Calculated properties

## the reaction dmpd* → CH3C(CH)CHC(CH2)CH3* + H* on Ru(10-15), dmpd: 2,4-dimethylpentadienyl
harmonic transition-state theory on optB88-vdW//rev-vdW-DF2 results
remark: the same calculation in rev-vdW-DF2 missed its lab check on barriers
log10 of the forward rate constant in s⁻¹ (200 °C): 5.9
log10 of the forward rate constant in s⁻¹ (300 °C): 7.3
log10 of the forward rate constant in s⁻¹ (400 °C): 8.2
log10 of the backward rate constant in s⁻¹ (300 °C, per site at unit coverages): 9.8

## surface reaction of acac ligands with adsorbed CH3OH to adsorbed Hacac and CH3O on Mo(110), Hacac: acetylacetone (enol), acac: acetylacetonate
harmonic transition-state theory on RPBE//rev-vdW-DF2 results
remark: a lower minimum lies just before the saddle
log10 of the forward rate constant in s⁻¹ (200 °C, per site at unit coverages): 7.7
log10 of the forward rate constant in s⁻¹ (300 °C, per site at unit coverages): 8.3
log10 of the forward rate constant in s⁻¹ (400 °C, per site at unit coverages): 8.8

## elementary step cyclo[CH(O)CHCH2CHCHCH]* + O* -> cyclo[CCH(O)CHCHCHCH2]* + OH* on the Rh(211) surface
harmonic transition-state theory on r2SCAN+rVV10//rev-vdW-DF2 results
remark: the same calculation in rev-vdW-DF2 missed its lab check on barriers; the slab's lower magnetic state isn't used
log10 of the forward rate constant in s⁻¹ (200 °C, per site at unit coverages): 2.8
log10 of the forward rate constant in s⁻¹ (300 °C, per site at unit coverages): 4.6
log10 of the forward rate constant in s⁻¹ (400 °C, per site at unit coverages): 5.9
log10 of the backward rate constant in s⁻¹ (300 °C, per site at unit coverages): -1.4